CaSWO6 in P3
functional: HSE06
formation energy: -2.03 eV/atom

MgTaIr2 intermetallic in Pmmm
functional: HSE06
formation energy: -0.70 eV/atom

SbGa2NAs2 in Imm2
functional: rMS-RPBEl
formation energy: 0.16 eV/atom

Sc3Te2S2 in C2/m
functional: TM
remark: doubtful: it includes the strain energy of another functional's geometry
formation energy: -1.66 eV/atom

Rb4HCl3 in Cmmm
functional: PET-MAD-S 1.6+D3(BJ) (machine-learned potential)
formation energy: -1.79 eV/atom

potassium aluminum telluride (KAlTe2) in C2
functional: PBEsol
formation energy: -0.71 eV/atom

Y4AsSb3 in Cmmm
functional: LDA
formation energy: -1.35 eV/atom

MoTlOCl4 in C2
functional: rVV10
formation energy: -1.38 eV/atom